| formula | system | method | remark | result |
|---|---|---|---|---|
| amorphous InGaZnO$_{4}$ (a-InGaZnO$_{4}$) | O atom (neighbours Ga at 1.91 Å (which has 4 O), Ga at 2.01 Å (4 O), Zn at 2.07 Å (5 O), In at 2.16 Å (5 O); 2.56 Å from the defect) at an O vacancy holding one H (charge +1; as H on metal; the missing O was bonded to 3 In and 1 Ga; nearest metals Ga at 1.9 Å, In at 2.2 Å, In at 2.4 Å, In at 2.6 Å and Ga at 3.6 Å) | LAK on r2SCAN geometries | such values missed their lab check; a learned potential made the glass | electric quadrupole coupling constant C_Q of the O-17 nucleus -1.91 MHz; EFG asymmetry parameter η 0.70 |
| amorphous indium gallium zinc oxide with an atomic ratio of In:Ga:Zn = 5:1:6 | O atom (bonded to 2 In and 1 Zn; 3.83 Å from the defect) at interstitial H (charge +1; as a hydroxyl; nearest metals Zn at 2.3 Å, In at 2.4 Å, In at 2.5 Å, Zn at 2.6 Å and In at 3.0 Å) | HSE06 on r2SCAN geometries | such values missed their lab check; a learned potential made the glass | electric quadrupole coupling constant C_Q of the O-17 nucleus 5.28 MHz |
| amorphous indium gallium zinc oxide with an atomic ratio of In:Ga:Zn = 4:2:3 | O atom (bonded to 1 In, 2 Ga and 1 Zn at 1.86 to 2.42 Å), pristine structure from quench run 3 | HSE06 on r2SCAN geometries | such values missed their lab check; a learned potential made the glass | electric quadrupole coupling constant C_Q of the O-17 nucleus -1.57 MHz |